Simulation summary

Compound	Space group	Theory	Remark	Result	observed
TiMn2	P63/mmc	DFT-LDA	-	density of states within about 0.4 eV of the Fermi level 1.262 states/eV per atom	-
full-Heusler MnNi2Sb	-	DFT-LDA	-	magnetic moment 1.0 μB/atom	saturation moment per atom = 0.88 μB (L2_1)
Ce2TiAlO6	P4/mmm	GGA-PBEsol	doubtful	density of states within about 0.2 eV of the Fermi level 1.754 states/eV per atom	-
Fe5Co3	Cmmm	LAK	-	density of states within about 0.2 eV of the Fermi level 0.368 states/eV per atom; spin polarisation near the Fermi level -38.98 %; largest spin moment on one atom 2.897 μB	-